First-principles data

* Cs4RbCuSb2 (R-3m), neutral Cu antisite on the Sb site, cell size N_atoms = 32: mTASK net spin moment of the cell 0.000 μB, largest spin moment on one atom 0.000 μB
* M-YTaO4 (C2/c), Sr substituting for Y, 1 in 4: r2SCAN net spin moment of the cell 0.995 μB, largest spin moment on one atom 0.130 μB
* CrPd2O6, neutral O vacancy (next to 1 Cr and 2 Pd) in a sheet, cell size N_atoms = 27: PBEsol net spin moment of the cell 6 μB, largest spin moment on one atom 1.801 μB
* NbOsSb (F-43m), neutral Os vacancy, cell size N_atoms = 24: MS1 (remark: doubtful: the moment doesn't fit the electron count, so bands are partly filled on this k-mesh) net spin moment of the cell 0.889 μB, largest spin moment on one atom 0.158 μB
* Zn3Ga2Si3N8 (Cmm2), neutral Zn antisite on the Ga site (next to 2 N), cell size N_atoms = 32: TASK (remark: doubtful) net spin moment of the cell 0.333 μB, largest spin moment on one atom 0.131 μB
* Sr2GeO4 (P2_1/c), Ga replacing Ge, 1 out of 4: TM net spin moment of the cell 1 μB, largest spin moment on one atom 0.499 μB
* CoAlCl6, neutral Cl vacancy in a sheet, cell size N_atoms = 32: r2SCAN (remark: doubtful: the run may have ended in a false, metastable or unconverged electronic or spin state) net spin moment of the cell 13 μB, largest spin moment on one atom 2.882 μB
* NbVI6 (P-31m), neutral V-on-I antisite, 24-atom cell: N12 net spin moment of the cell 6.01 μB, largest spin moment on one atom 2.272 μB